When Cs₂WO₂S₂ in #15 (-0.75% (001) biaxial strain) is calculated with DFT-r2SCAN, the total (electronic + ionic) dielectric constant is 5.8. When Sr₂Sb₂O₇ in #74 (-2.4% (001) biaxial strain) is calculated with DFT-r2SCAN, the total (electronic + ionic) dielectric constant is 13.8. When Cu₃TaSe₂STe in #8 is calculated with DFT-PBEsol, the total (electronic + ionic) dielectric constant is 8.2. We ran DFT-PBEsol on HfTiRuPtSb₂ in #9 (remark: doubtful) and found that its total (electronic + ionic) dielectric constant is 26.5. When LaTe₂ in #12 ([100] axis strained by +1.5%, remaining dimensions unchanged) is calculated with DFT-PBEsol (remark: doubtful), the total (electronic + ionic) dielectric constant is 26.4. When ordered In₀.₂Al₀.₈N in #44 is calculated with DFT-PBEsol, the total (electronic + ionic) dielectric constant is 9.4. When Cs₂TeCl₂Br₄ in #139 is calculated with DFT-PBEsol, the total (electronic + ionic) dielectric constant is 8.4. When Sr₃BrCl₅ in #38 is calculated with DFT-r2SCAN, the total (electronic + ionic) dielectric constant is 9.2. When zircon-type LuVO₄ in #141 (+1.2% uniaxial strain parallel to [001]) is calculated with DFT-r2SCAN, the total (electronic + ionic) dielectric constant is 12.3. When Mg₂Cd₂Se₂TeS in #1 is calculated with r2SCAN+D4, the total (electronic + ionic) dielectric constant is 8.2. We ran DFT-r2SCAN on SrZnCdF6 in P312 (+2% biaxial strain in the (0001) plane, other dimensions held) and found that its total (electronic + ionic) dielectric constant is 7.5. When LiZrNO in #59 (with the lattice vectors of LiTiNO) is calculated with DFT-PBEsol (remark: doubtful), the total (electronic + ionic) dielectric constant is 27.1. When tetrarooseveltite (BiAsO₄) (-1.5% (110) biaxial strain, out-of-plane dimension fixed) is calculated with DFT-r2SCAN, the total (electronic + ionic) dielectric constant is 26.7. When Cu₂InBSe₄ in #82 is calculated with SG4 (remark: doubtful), the total (electronic + ionic) dielectric constant is 13.8. We ran DFT-PBEsol on GaSeS in #53 (remark: doubtful: it relaxed to a cell whose proportions differ from the given one's by over 8%) and found that its total (electronic + ionic) dielectric constant is 17.4. When RbKBr2 in R-3m is calculated with DFT-PBEsol, the total (electronic + ionic) dielectric constant is 5.3. When Li2Mg2TlGaO6 in C2 (+1.5% biaxial strain in the (001) plane) is calculated with r2SCAN+D3(BJ), the total (electronic + ionic) dielectric constant is 20.8. We ran DFT-PBEsol on Ag2HfCl6 in R-3 and found that its total (electronic + ionic) dielectric constant is 10.9. When 10H-ZnS (-2.4% (0001) biaxial strain) is calculated with r2SCAN+D3(BJ)-ATM, the total (electronic + ionic) dielectric constant is 8.1. Experiment gives ZnS (sphalerite, F-43m) a static permittivity of 8.32 (single crystal, clamped (constant strain)). When ordered Cs₀.₅Rb₀.₅Br in #187 is calculated with DFT-r2SCAN, the total (electronic + ionic) dielectric constant is 5.0. When Cs2AgInCl6 double perovskite in Fm-3m (on the lattice of Cs2AgBiCl6) is calculated with DFT-PBEsol (remark: doubtful), the total (electronic + ionic) dielectric constant is 15.2. When YTl₂BiSeS₃ in #6 is calculated with DFT-PBEsol (remark: doubtful), the total (electronic + ionic) dielectric constant is 43.3. We ran DFT-PBEsol on Be2CdZn2S5 in R3m (on the lattice of Be2CdZn2Se5) and found that its total (electronic + ionic) dielectric constant is 11.3. We ran DFT-PBEsol on KPN₂ in #227 and found that its total (electronic + ionic) dielectric constant is 16.6. When LiNbO3-type MgTiO3 in R3c (-1% uniaxial strain along [11-20]) is calculated with DFT-r2SCAN, the total (electronic + ionic) dielectric constant is 21.6. When unstrained MgTiO3 (R-3) is measured, the static permittivity is 17 (ceramic, at 1 MHz). When KAg2RhF6 in R-3 (on the lattice of RbAg2RhF6) is calculated with DFT-PBEsol, the total (electronic + ionic) dielectric constant is 7.4. When H₂As₂ZrO₆ in #147 is calculated with DFT (LDA), the total (electronic + ionic) dielectric constant is 10.6. We ran DFT-PBEsol on ScTl2InCl6 in R3 and found that its total (electronic + ionic) dielectric constant is 14.4. We ran DFT-PBEsol on CdZn₂Te₃ in #9 (+0.75% (001) biaxial strain) (remark: doubtful) and found that its total (electronic + ionic) dielectric constant is 11.9. When Mg₂CdZnTe₄ in #115 (+3% (110) biaxial strain, out-of-plane dimension fixed) is calculated with DFT-PBEsol (remark: doubtful), the total (electronic + ionic) dielectric constant is 10.5. We ran DFT-r2SCAN on BiO₂ in #15 (+2% uniaxial strain parallel to [001]) and found that its total (electronic + ionic) dielectric constant is 25.5. When Si₄Se₅SO₂ in #5 is calculated with DFT-PBEsol, the total (electronic + ionic) dielectric constant is 7.9.